First-principles data

AgIn₃Sb₂Te₂ (space group #115) by SevenNet-l3i5 (machine-learned potential) => second-order elastic constant C44 13.30 GPa, Poisson's ratio (Voigt–Reuss–Hill average) 0.360
(100) Mg₄NiO₅ surface (space group #12), film thickness 4.3 Å by rigid-ion Morse (force field) => surface energy per unit area 2.98 J m⁻²
(10-10) ThPtIn surface (space group #189), film thickness 19.5 Å by HSE03 => work function 3.23 eV
Al₄ZrSiO₁₀ (space group #38) by optB86b-vdW (remark: doubtful) => electron band mass 2.34 mₑ
ScIrCoGa (space group #216), substitutional La on the Sc site, 1 out of 8 by r²SCAN (remark: doubtful) => substitution energy 2.92 eV
(101) AgF₂ surface (space group #140), film thickness 11.1 Å by r2SCAN+rVV10 (remark: doubtful: the cells may differ in a second way, such as a distortion that only some of them made, so their differences needn't come from the stated change) => surface energy per unit area 0.67 J m⁻²
(100) Ta₅Co surface (space group #12), film thickness 4.8 Å by HSE06 (remark: doubtful: the cells may be in different spin or electronic states, so their differences needn't come from the stated change) => electronic density of states near the Fermi level (within about 0.2 eV) 0.516 states/eV per atom
Sc₄Co₂Au, film, in (0001) orientation,, approximately 14 Å thick, indexed in the ordered unit cell, with Ti on the outermost Sc sites by MS1 (remark: doubtful) => calculated band-gap energy 0.00 eV
Ag₂PbSnCl₆ (space group #146), substitutional I on the Cl site (site 1 of 2), 1 out of 24 by optB86b-vdW (remark: doubtful: it includes the strain energy of another functional's geometry) => substitution energy 0.57 eV
SrAu2Ag2 (space group I4/mmm), Li substituting for Ag, 1 in 10 by PBEsol => substitution energy -0.64 eV
(110) Y₂PtAl surface (space group #123), film thickness 12.5 Å by SG4 (remark: doubtful: it includes the strain energy of another functional's geometry) => surface energy per unit area 1.32 J m⁻²
VCo₂Ga (space group #225) by optB86b-vdW => electronic density of states near the Fermi level (within about 0.4 eV) 0.728 states/eV per atom, spin polarisation in the vicinity of the Fermi level 43.28 %, maximum spin magnetic moment on a single atom 0.905 μB